Computed values

Formula & Symmetry & Case & Theory & Remark & Result \\
\hline
Hf2TiSe6 & P-3m1 & - & rVV10 & - & elastic stiffness constant C$_{44}$ 11.85 GPa; Voigt-Reuss-Hill Poisson ratio ν$_{VRH}$ 0.238 \\
orthorhombic GaAl$_{2}$As$_{3}$ & Imm2 & - & PBEsol & without LO-TO splitting & top zone-centre optical mode 356 cm⁻¹ \\
orthorhombic Ir$_{5}$Pt & Cmmm & - & BLYP & - & mean density of states in a window of roughly ±0.2 eV centred on E$_{F}$ 1.039 states/eV per atom \\
rhombohedral Pb$_{5}$SeTe$_{4}$ & R3m & - & HISS & - & theoretical VBM–CBM gap 1.11 eV \\
monoclinic LaGaSe$_{2}$ & P2$_{1}$ & at 4 GPa & PBEsol & - & average volume per atom 22.6 Å3/atom \\
orthorhombic TiNb$_{2}$WP$_{4}$ & Pmm2 & - & r²SCAN+SOC & - & formation energy -0.95 eV per atom \\
hexagonal Pt$_{5}$In & P$\bar{6}$2m & +0.8% biaxial strain in the (0001) plane & r2SCAN & - & mean density of states in a window of roughly ±0.2 eV centred on E$_{F}$ 1.021 states/eV per atom; elastic strain energy 1.511 meV atom⁻¹; average in-plane stress (tensile positive) 1.914 GPa \\
Mn3HgS3Te & Pmm2 & - & r2SCAN & not the ground state & highest spin magnetic moment among all atomic sites 4.492 μ_B \\
tetragonal Sc$_{2}$Se & I4/mmm & - & HISS & - & min. optical phonon freq. at Γ (imag. as negative) 124.5 cm⁻¹ \\
tetragonal Hf$_{5}$Ni & P4/mmm & - & PBEsol & - & mean density of states in a window of roughly ±0.2 eV centred on E$_{F}$ 0.993 states/eV per atom; G$_{VRH}$ 53.00 GPa; Young's modulus (Voigt–Reuss–Hill average) 138.9 GPa; elastic stiffness constant C$_{11}$ 211.6 GPa; elastic stiffness constant C$_{12}$ 63.65 GPa; elastic stiffness constant C$_{13}$ 98.66 GPa \\
TiIrBi & F-43m & at 2 GPa & vdW-DF-C09 & without LO-TO splitting & top zone-centre optical mode 200 cm⁻¹ \\
AsSeBr & P63mc & - & r²SCAN+D3(BJ) & - & average volume per atom 25.7 Å3/atom \\
rhombohedral Mn$_{3}$Co$_{4}$Zn & R$\bar{3}$m & - & r²SCAN+rVV10 & - & average volume per atom 11.5 Å3/atom \\
tetragonal PbB$_{2}$Se$_{4}$ & I422 & - & PBEsol & - & lattice constant a 7.421 Å; length of lattice vector c 5.473 Å; crystal density 6.001 g/cc; average distance from each atom to its closest neighbor 2.222 Å \\
monoclinic ZrTiPSe$_{2}$ & P2/m & - & vdW-DF3-opt1 & - & average volume per atom 20.3 Å3/atom \\
Ba3Sr3S2Se4 & C2 & - & PBEsol & - & v$_{L}$ (polycrystal) 4.134 km s⁻¹; aggregate shear-wave velocity V$_{S}$ 2.382 km s⁻¹; Debye temperature Θ$_{D}$ from the average sound velocity 249.9 K \\